Calculated properties

rhombohedral AlBiO3 (R3c, rhombohedral), substitutional Pt on the Bi site (PtBi), sublattice concentration 1/8 | optB86b-vdW | calculated maximum gap around the Fermi energy 0.694 eV | calculated E_LUMO − E_HOMO 0.694 eV
CoYSb2 (P4/nmm, tetragonal), neutral H interstitial (H_i), 32-atom simulation cell | GGA-PBEsol | electronic density of states near the Fermi level (within about 0.4 eV) 0.562 states/eV per atom | spin polarisation in the vicinity of the Fermi level -4.49 % | cell spin magnetic moment 6.155 μ_B | maximum local spin moment 0.842 μ_B
BiIn2Pd8 (Cmmm, orthorhombic), substitutional Cd on the In site (CdIn), sublattice concentration 1/6 | rev-vdW-DF2 | electronic density of states near the Fermi level (within about 0.4 eV) 0.538 states/eV per atom
Mg2BiAsO6 (Cmcm), P substituting for O (3-fold site), 8.33% P | HSE (remark: doubtful: a missing or small moment may come from starting with too little spin, or none) | calculated maximum gap around the Fermi energy 2.061 eV | calculated E_LUMO − E_HOMO 0.000 eV | cell spin magnetic moment 0.000 μ_B | maximum local spin moment 0.000 μ_B
barium hafnium sulfide (Cmmm, orthorhombic), substitutional O on the S site (OS) (6-fold site), sublattice concentration 1/18 | RS-DDH | calculated maximum gap around the Fermi energy 2.068 eV | calculated E_LUMO − E_HOMO 2.068 eV
GaBPSb (P3m1, trigonal), neutral native Ga interstitial (Ga_i), 36 atoms per supercell, pure elements as reference | GGA-PBEsol | defect formation enthalpy ΔH_f 3.2 eV
YK3B2O6 (Pnnm, orthorhombic) | HSE | lattice parameter along the a axis 6.866 Å | cell parameter along the b axis 9.339 Å | lattice parameter c 5.525 Å
AlCuRh2 (Fm-3m, cubic), (110) surface plane, 8.3 Å thick film | HSE | electronic density of states near the Fermi level (within about 0.2 eV) 0.439 states/eV per atom
copper indium sulfide (Pna2_1, orthorhombic), (010) surface plane, 3.9 Å thick film | HSE | ionisation energy 5.9 eV [measured: CuInS2 (I-42d): ionisation energy 5.05 eV]
Li8TeSe3O16 (P2, monoclinic), neutral vacant Li site (VLi) (site 3 of 5), 28-atom simulation cell | WC (remark: doubtful: the cell, or its vacuum, may be too small for this result) | maximum local spin moment 0.301 μ_B
Ga4Co5Fe (P4/mmm, tetragonal) | r²SCAN (remark: doubtful) | lowest zone-center optical phonon frequency (negative if imaginary) 83.27 cm^-1
TiZrAs (I4/mmm, tetragonal), (100) surface plane, 5.6 Å thick film | MACE-MPA-0 (machine-learned potential) | E_surf 1.7 J m-2